r2SCAN meta-GGA run on AlMoO4 in C2/m, No. 12 finished: bulk elastic modulus = 257 GPa
r2SCAN+rVV10 run on (20-21) Pt2B surface in P-3m1, No. 164 finished: surface energy per unit area = 1.75 J/m²
r2SCAN meta-GGA run on Na15Mg4Al7Sn4O30 in C2, (11-4) surface (remark: may be polar) finished: surface energy per unit area = 1.37 J/m²
r2SCAN meta-GGA run on Pd7Al13 in Cm, No. 8, He_i defect (remark: in a cell of 20 atoms) finished: binding energy Eb of one inserted He atom = -1.20 eV, effective volume of one added helium atom = 3.8 Å^3
r2SCAN+rVV10 run on Co3CuGa4 in P4/mmm, No. 123 finished: G-modulus = 75 GPa, Young's modulus = 196 GPa
HSE06 hybrid DFT run on Na5Au3Hf4O12 in C2/m, No. 12 finished: computed minimum direct energy gap = 3.39 eV, computed E_gap with SO coupling = 3.17 eV
r2SCAN meta-GGA run on silica (SiO2) in P6/mmm, No. 191, (0001) surface finished: valence band maximum below the vacuum level = 8.43 eV; vs experimental value: SiO2 (amorphous): ionisation energy = 9.4 eV
r2SCAN meta-GGA run on CdCoO3 in Pnma, No. 62 finished: G-modulus = 62 GPa, Young's modulus = 162 GPa
r2SCAN+rVV10 run on KSmTe2 in R-3m, No. 166 finished: atomic volume = 36.0 Å3/atom
r2SCAN meta-GGA run on HfNbO4 in P-1, No. 2 finished: calculated density = 8.24 g/cm^3, decomposition energy (negative if stable) = 43 meV/atom, atomization energy per atom = 7.29 eV/atom, density of states at the Fermi level = 0.07 per eV per atom
r2SCAN+U, at the excited state's structure run on strontium orthoborate (Sr3(BO3)2) in R-3c, No. 167 finished: energy gap from the Ce³⁺ 5d level up to the bottom of the conduction band = 1.26 eV
r2SCAN meta-GGA run on Al2CS in P-3m1, No. 164 finished: heat of formation = -0.73 eV/atom